MgSc2Au4In, thin (11-20)-oriented layer, ≈12-Å-thick layer, film plane {110} in the underlying cubic frame, outermost In exchanged for Al by HSE06 => work function φ 3.97 eV
(001) monoclinic Au2CuSn4 surface (C2/m), 11.7 Å thick film by rev-vdW-DF2 => work function φ 4.46 eV
(111) cubic Fe surface (Fm-3m), 5.9 Å thick film by PBEsol => work function φ 5.30 eV [experiment: Fe (bcc, Im-3m): work function = 4.81 eV (single crystal, (111) face, photoemission)]
Au3SbBi2, thin (100)-oriented layer, ~14 Å thick ({11-20} of the parent hexagonal lattice), outermost Bi replaced by Sn by HISS => work function φ 4.35 eV